{"formula": "a-Hf0.6La0.4O1.8/Si stack", "xc": "r2SCAN with hybrid band edges", "remark": "a learned potential made the glass; this method failed its lab check", "ΔEc (Hf0.6La0.4O1.8 relative to Si) [eV]": 1.727, "ΔEv (barrier for holes) [eV]": 2.992}
{"formula": "AlB2-type ThNi2(10-11)/rhombohedral LaAlO3(10-14) stack", "xc": "r2SCAN+rVV10", "remark": "this method failed a lab check: work of separation", "work of interfacial separation [J/m²]": 1.86}